Computed values

At the r2SCAN meta-GGA level, BaSi2O5 [Pnma] shows a mean Bader charge (Ba) of 1.68 e, a mean Bader charge (Si) of 3.32 e and a mean Bader charge (O) of -1.66 e.
According to HSE06 hybrid DFT, PaSeSBr [P3m1] has a theoretical band gap of 2.13 eV.
At the HSE06 hybrid DFT level, K2PtIn2O6 [C2/m] shows a theoretical band gap of 3.78 eV.
According to r2SCAN meta-GGA, CrThSe3 [#62] has a quadrupole coupling size (Th) of 1563 MHz and a highest NQR line (Th) of 455 MHz.
According to r2SCAN meta-GGA, La3ScAu2 [#72] has a mean Bader charge (La) of 1.14 e, a mean Bader charge (Sc) of 1.48 e and a mean Bader charge (Au) of -2.45 e.
At the r2SCAN+rVV10 level, Sn3Ge2Te6 [#166] shows a bulk modulus of 37 GPa.
According to r2SCAN meta-GGA, Zr2NiAs [P21/m] has an energy of formation of -0.93 eV per atom.
According to r2SCAN meta-GGA, SrCaMg [#129] has a unscreened plasma energy of free electrons of 3.57 eV, a least unscreened plasma energy over polarisations of 2.69 eV, a lowest plasmon of 8.66 eV, a plasmonic quality −ε1/ε2 at 633 nm of 2.3, a sunlight absorbed by an opaque piece of 23 % and a daylight through a 10 nm film of 63 %.
At the r2SCAN meta-GGA level, La2RhSi [#11] shows a states at the Fermi level of 0.77 per eV per atom.
According to r2SCAN+rVV10, Rb2SiCl5F [I4mm] has a volume of 24.9 Å³ per atom.
According to r2SCAN+U+rVV10, K2V3Br8 [#12] has an effective density of valence states at 300 K of 7.8e+20 per cm³, a distance to the next valence band of its spin of 0.03 eV and a distance to the valence top of the other spin of 0.14 eV.
At the r2SCAN meta-GGA level, Pd7AuSe2 [#139] shows a nearest neighbours (Pd–Se) of 2.52 Å, a nearest neighbours (Pd–Au) of 2.83 Å and a nearest neighbours (Pd–Pd) of 2.83 Å.
According to HSE06 hybrid DFT, K2PuSi2O6 [#166] has a theoretical least direct gap of 2.77 eV.
At the r2SCAN+rVV10 level, K2NaYBr6 [#14] shows an electron density of states mass of 14 m_e, an effective density of conduction states at 300 K of 1.3e+21 per cm³, a distance to the next conduction band of 0.00 eV, a hole mass of 7.7 m_e, a hole density of states mass of 8.0 m_e and an effective density of valence states at 300 K of 5.6e+20 per cm³.
According to r2SCAN meta-GGA, Y4Rh [#141] has a states at the Fermi level of 0.92 per eV per atom.
According to r2SCAN meta-GGA, La(SeO3)F [#11] has a nearest neighbours (Se–O) of 1.67 Å and a nearest neighbours (La–F) of 2.34 Å.